Simulation summary

Calculations on the reaction O-H* + Ru(EtCp)(NC4H4) → O-Ru(EtCp)* + pyrrole (Ru(EtCp)(NC4H4) = (ethylcyclopentadienyl)(pyrrolyl)ruthenium) on TiN(111), with a full layer of O in the places of the next N, and H on one O in three (0.93 nm² cell, gas at 10 Pa) with transition-state theory on r2SCAN+rVV10 (remark: this method missed its lab check on sticking probabilities; a higher saddle may lie on the way; an unconfirmed saddle) yield an Ea(from adsorbed state, 250 °C) in the Arrhenius rate law of 1.61 eV, a log10(ν / s⁻¹) of the reaction out of the adsorbed state at 250 °C of 13.6, a log10 of the first-order rate constant for reaction of the adsorbed species, in s⁻¹, at 250 °C of -1.9 and a log10 of the reactive sticking coefficient at 250 °C of -8.3.
With transition-state theory on ωB97M-V//r2SCAN+rVV10, we obtain for the reaction O-H* + Ge2H6 → O-GeH2(GeH3)* + H2 on OH-terminated amorphous SiO2 (4.1 OH nm⁻²) (1.45 nm² cell, gas at 10 Pa) (remark: r2SCAN+rVV10 missed its lab check on sticking probabilities; one patch of a glass that a learned potential made; the slab has a lower form) an Ea(from adsorbed state, 250 °C) in the Arrhenius rate law of 1.77 eV, a log10 of the first-order rate constant for reaction of the adsorbed species, in s⁻¹, at 250 °C of -5.3, a lg(k_rev/s⁻¹), T = 250 °C of -6.6 and a log10 of the reactive sticking coefficient at 250 °C of -16.5.
With transition-state theory on r2SCAN+rVV10, we obtain for the reaction RuO4 → RuO3* + O* at a full inhibitor layer of butanoic acid (bound by nPrCOOH → C4H7O2* + ½ H2; 6.1 per nm²), less one molecule per cell, on clean Cu(111) (1.48 nm² cell, gas at 10 Pa) (remark: not checked against measurements; from a constrained structure, not a true saddle; the adsorbed precursor is ionized, so this holds only at about one per cell; the inhibitors move aside, over an unknown barrier; the rate leaves out the wait in a deeper state, so may be far too fast; the top may be a constrained point on the way into the layer; with estimated vibrations) an Ea(from adsorbed state, 250 °C) in the Arrhenius rate law of 0.21 eV, a log10(ν / s⁻¹) of the reaction out of the adsorbed state at 250 °C of 12.1 and a log10 of the first-order rate constant for reaction of the adsorbed species, in s⁻¹, at 250 °C of 10.0.
With transition-state theory on optB88-vdW//r2SCAN+rVV10, we obtain for the reaction Ru(dmbd)(CO)3 → C9H9O3Ru* + H* (by C-H scission; Ru(dmbd)(CO)3 = tricarbonyl(2,3-dimethylbutadiene)ruthenium) on clean W(110) (1.13 nm² cell, gas at 10 Pa) (remark: r2SCAN+rVV10 missed its lab check on sticking probabilities; with estimated vibrations) an Ea(from adsorbed state, 250 °C) in the Arrhenius rate law of 0.90 eV, a log10 of the first-order rate constant for reaction of the adsorbed species, in s⁻¹, at 250 °C of 4.3, a lg(k_rev/s⁻¹), T = 250 °C of 3.5 and a log10 of the reactive sticking coefficient at 250 °C of 0.0.
Calculations on the reaction WF5* + H2 → WHF4* + HF on amorphous Al2O3 at 7.2 OH per nm² with surface O-WF5* formed via O-H* + WF6 → O-WF5* + HF (1.11 nm² cell, gas at 10 Pa) with transition-state theory on r2SCAN+rVV10 (remark: not checked against measurements; one patch of a glass that a learned potential made; the precursor's own reaction is doubtful; the slab has a lower form) yield an Ea(from adsorbed state, 250 °C) in the Arrhenius rate law of 1.68 eV, a log10(ν / s⁻¹) of the reaction out of the adsorbed state at 250 °C of 11.0, a log10 of the first-order rate constant for reaction of the adsorbed species, in s⁻¹, at 250 °C of -5.2, a lg(k_rev/s⁻¹), T = 250 °C of 5.5, a kB T² d ln k_des/dT for the gaseous product at 250 °C of 0.82 eV and a log10 A (s⁻¹) for desorption of the gaseous product at 250 °C of 15.9.
Calculations on the reaction N-H* + Ru(EtCp)2 → N-Ru(EtCp)* + EtCpH (Ru(EtCp)2 = bis(ethylcyclopentadienyl)ruthenium) at a full inhibitor layer of pivalic acid (bound by tBuCOOH + NH2* → C5H9O2* + NH3; 3.4 per nm²), less one molecule per cell, on amorphous Si3N4 with 4.3 NH2 and 4.3 NH per 100 Å² of surface (1.16 nm² cell, gas at 10 Pa) with transition-state theory on r2SCAN+rVV10 (remark: not checked against measurements; a higher saddle may lie on the way; its edge-sharing tetrahedra may be unusually reactive; one patch of a glass that a learned potential made; the slab has a lower form; with estimated vibrations) yield an Ea(from adsorbed state, 250 °C) in the Arrhenius rate law of 3.97 eV, a log10(ν / s⁻¹) of the reaction out of the adsorbed state at 250 °C of 12.9, a log10 of the first-order rate constant for reaction of the adsorbed species, in s⁻¹, at 250 °C of -25.3, a lg(k_rev/s⁻¹), T = 250 °C of 8.7 and a log10 of the reactive sticking coefficient at 250 °C of -36.5.
Calculations on the reaction C2H3O2* + NH3 → AcOH + NH2* at a full inhibitor layer of acetic acid (bound by AcOH → C2H3O2* + ½ H2; 7.6 per nm²) on bare Ru(0001) (1.57 nm² cell, gas at 10 Pa) with transition-state theory on rev-vdW-DF2//r2SCAN+rVV10 (remark: r2SCAN+rVV10 missed its lab check on layers' densities and losses; includes a rearrangement of the surface) yield an Ea(from adsorbed state, 250 °C) in the Arrhenius rate law of 1.24 eV and a log10 of the first-order rate constant for reaction of the adsorbed species, in s⁻¹, at 250 °C of 1.9.
Calculations on the reaction O-H* + HfCp2Me2 → O-Hf(C5H5)2Me* + CH4 (HfCp2Me2 = bis(cyclopentadienyl)dimethylhafnium) at a full inhibitor layer of trimethoxy(propyl)silane (bound by Si(nPr)(OMe)3 + H* → SiC5H13O2* + CH4O; 2.5 per nm²) on OH-terminated amorphous HfO2 (6.7 OH nm⁻²) (1.19 nm² cell, gas at 10 Pa) with transition-state theory on rev-vdW-DF2//r2SCAN+rVV10 (remark: not checked against measurements; from a constrained structure, not a true saddle; one patch of a glass that a learned potential made; with estimated vibrations) yield an Ea(from adsorbed state, 250 °C) in the Arrhenius rate law of 3.89 eV, a log10 of the first-order rate constant for reaction of the adsorbed species, in s⁻¹, at 250 °C of -26.2 and a log10 of the reactive sticking coefficient at 250 °C of -39.2.